Computed values

According to DFT (r2SCAN), a slab model of the (100) surface of MnScSi (~8 Å thick, indexed on the ordered crystal's axes, outermost Mn replaced by V) has a N(E) within ~0.2 eV of E_F of 0.659 states/eV per atom, a spin polarization around the Fermi energy of 5.77 % and a largest local spin magnetic moment μ_spin of 2.898 μ_B.

At the r²SCAN+SOC level, a PdZr6Se2(10-10) slab [P-62m] (slab thickness = 6.4 Å) shows a N(E) within ~0.2 eV of E_F of 1.387 states/eV per atom.

According to DFT (PBEsol), a (10-10) film of Sc3As2S (about 10 Å thick ({211} on the underlying cubic axes)) has a N(E) within ~0.2 eV of E_F of 0.789 states/eV per atom.

According to DFT (PBEsol), a Ni6Y2B(111) slab [Fm-3m] (slab thickness = 13.4 Å) (remark: doubtful: the average over energy may be far from the value at the Fermi level itself, and can even change the other way) has a N(E) within ~0.2 eV of E_F of 0.508 states/eV per atom.

At the vdW-DF-cx level, Rh3W [Pmmn] shows a N(E) within ~0.2 eV of E_F of 0.839 states/eV per atom.

At the MS0 level, an Ir2LaGeP(100) slab [P4/nmm] (slab thickness = 4.1 Å) (remark: doubtful) shows a N(E) within ~0.2 eV of E_F of 0.644 states/eV per atom.

According to DFT (LDA), an InCuAu3(110) slab [P21/c] (slab thickness = 8.7 Å) has a N(E) within ~0.2 eV of E_F of 0.311 states/eV per atom.

At the DFT (PBEsol) level, a Zn2Y2Ca(100) slab [P4/mbm] (slab thickness = 12.3 Å) shows a N(E) within ~0.2 eV of E_F of 1.112 states/eV per atom.

According to TM, AgPt2Mg4 [R-3m] has a N(E) within ~0.2 eV of E_F of 0.361 states/eV per atom.

At the DFT (PBEsol) level, the (101) surface of Al8Si [I4/mmm] (10.8 Å film) (remark: doubtful) shows a N(E) within ~0.2 eV of E_F of 0.391 states/eV per atom.

At the PBEsol+SOC level, a slab model of the (001) surface of Ni3Pt4Ta2 (film thickness ~8 Å, plane indexed on the ordered lattice) shows a N(E) within ~0.2 eV of E_F of 0.940 states/eV per atom.

At the TM level, AlSb [Cm] (remark: doubtful) shows a N(E) within ~0.2 eV of E_F of 0.285 states/eV per atom.

According to DFT (r2SCAN), a TaHfN2(10-10) slab [P-3m1] (slab thickness = 5.2 Å) has a N(E) within ~0.2 eV of E_F of 0.334 states/eV per atom.

At the DFT (PBEsol) level, Rh2Ru [P-3m1] shows a N(E) within ~0.2 eV of E_F of 1.067 states/eV per atom and an average v_F of 5.461 10⁵ m/s.

According to r²SCAN+rVV10, the (10-10) surface of Ni2Cu7 [P-31m] (15.0 Å film) has a N(E) within ~0.2 eV of E_F of 0.536 states/eV per atom.

At the DFT (LDA) level, a Sn4Co(100) slab [P4/nbm] (slab thickness = 12.4 Å) (remark: doubtful) shows a N(E) within ~0.2 eV of E_F of 0.545 states/eV per atom.

According to WC, a slab model of the (001) surface of PdTiP (~11 Å thick, indexed on the ordered crystal's axes, outermost Ti replaced by V) has a N(E) within ~0.2 eV of E_F of 0.789 states/eV per atom, a spin polarization around the Fermi energy of 4.52 % and a largest local spin magnetic moment μ_spin of 1.967 μ_B.

According to DFT (r2SCAN), Ga3RhIr2Zr3 [P-62m] has a N(E) within ~0.2 eV of E_F of 0.467 states/eV per atom.

At the DFT (PBEsol) level, AlZnCa [Imm2] shows a N(E) within ~0.2 eV of E_F of 0.431 states/eV per atom, a G_H of 38.14 GPa, an E_VRH of 92.51 GPa, a Voigt-Reuss-Hill Poisson ratio ν_VRH of 0.213, a longitudinal sound velocity v_l (polycrystalline) of 5.474 km/s and a transverse acoustic velocity v_T in polycrystalline form of 3.306 km/s.

According to hybrid DFT (HSE06), a PdIrHf2(001) slab [C2/m] (slab thickness = 19.9 Å) has a N(E) within ~0.2 eV of E_F of 0.498 states/eV per atom.

According to rev-vdW-DF2, a (100) film of V2WSi2 (about 10 Å thick (on the ordered crystal's own axes), with Ta for the outermost V) has a N(E) within ~0.2 eV of E_F of 0.655 states/eV per atom.

According to rMS-RPBEl, Mg2GaAl2 [P2/m] has a N(E) within ~0.2 eV of E_F of 0.384 states/eV per atom.

According to DFT (PBEsol), a GaCo8(001) slab [I4/mmm] (slab thickness = 7.0 Å) has a N(E) within ~0.2 eV of E_F of 1.125 states/eV per atom, a spin polarization around the Fermi energy of -68.43 % and a largest local spin magnetic moment μ_spin of 1.774 μ_B.

At the DFT (r2SCAN) level, a LaCaS2(110) slab [P4/mmm] (slab thickness = 11.5 Å) shows a N(E) within ~0.2 eV of E_F of 0.352 states/eV per atom.